We ran rev-vdW-DF2//r2SCAN+rVV10 on the reaction O-H* + Mo(NtBu)2(NMe2)2 → O-Mo(NtBu)2(NMe2)* + HNMe2 (Mo(NtBu)2(NMe2)2 = bis(tert-butylimido)bis(dimethylamido)molybdenum) at a full inhibitor layer of trimethoxy(propyl)silane (bound by Si(nPr)(OMe)3 + H* → SiC5H13O2* + CH4O; 2.8 per nm²) on a-SiO2 slab with 4.1 surface OH per nm² (1.45 nm² supercell) (remark: not checked against measurements; from a constrained structure, not a true saddle; one patch of a glass that a learned potential made; the slab has a lower form) and found that its transition-state energy (relative to the separated reactants) is 4.67 eV and its activation barrier (from the adsorbed state) is 5.36 eV.